Within PET-OMat-S (machine-learned potential), MoVTaSi6 (P2) (+2.4% biaxial strain in the (001) plane) is found to have a V/N of 14.2 Å3/atom.